crystal	space group	theory	atomic volume [Å³ per atom]
lutetium manganese germanide (Lu4Mn7Ge6)	Im-3m	GGA-PBE	17